DFT results

harmonic transition-state theory on RPBE//rev-vdW-DF2 gives the reaction Rh(C2H4)2(Cp)* → Rh(C2H4)2* + (Cp)* on Rh(211) precovered with 7.9 NH per nm² (A = 1.78 nm²) (remark: any barrier to entering the layer is left out; may be too fast, as any rise to the separated fragments isn't counted) a log10(s_r) at 300 °C, with s_r the reactive sticking coefficient without blocking by the layer of -35.3.